Computed values

Within r2SCAN+rVV10, ordered InSb$_{0.25}$As$_{0.75}$ (space group P$\bar{4}$3m) (temp. 600 K) is found to have a lattice thermal conductivity of 5.8 W/(m K), an isotopically pure lattice thermal conductivity of 5.8 W/(m K), a lattice thermal conductivity in 100 nm grains of 3.0 W/(m K), a lattice thermal diffusivity of 4.2 mm²/s, an isochoric heat capacity of 1.38 MJ/(m³ K) and a heat capacity weighted anharmonic linewidth percent of frequency of 2.4. Within r²SCAN, KCu(CO$_3$)F (space group Pmc2$_1$) (temp. 300 K) is found to have a lattice thermal conductivity (a) of 2.4 W/(m K), a lattice thermal conductivity (b) of 1.1 W/(m K) and a lattice thermal conductivity (c) of 1.7 W/(m K).